Simulation summary

Task: estimate the r²SCAN result for the (101) face of HoRuB2 [Pnma].
Answer: workfunction 2.5 eV

Q: What does HSE give for LaMoO3 [Pnma]?
A: The calculated minimum direct energy gap is 2.58 eV.

Task: estimate the r²SCAN result for CrTa17N9 [Cm].
Answer: K0 281 GPa

Task: estimate the r²SCAN+rVV10 result for NbNi3Se5 [Pmn21].
Answer: net magnetic moment μ 0.0 μB per atom